At the DD-PBE0 on HSE06 geometries level, a pair made of nitrogen on the oxygen site and a vacant zinc site in wurtzite OZn (charge +1, spin 1, about C1 symmetry, nucleus: Zn with 3 O at 1.93 to 1.96 Å and 1 N at 2.19 Å, 2.19 Å from the atom with the most spin) shows a ⁶⁷Zn electric quadrupole coupling e²qQ/h of 27.9 MHz and a local spin population from Voronoi analysis of 0.052 electrons.
According to PBEsol on HSE06 geometries, nitrogen on the oxygen site in GaInO4Zn (No. 10) (Ga and Zn ordered in rows, charge +1, spin 1, on the O site with 2 Ga and 2 Zn at a mean 1.99 Å, about Cs symmetry, nucleus: Zn with 3 O at 1.95 to 1.97 Å and 1 N at 2.04 Å, 2.04 Å from the atom with the most spin, mean of 2 alike) (remark: this charge is never the stable one) has a ⁶⁷Zn electric quadrupole coupling e²qQ/h of 17.5 MHz and a local spin population from Voronoi analysis of 0.065 electrons.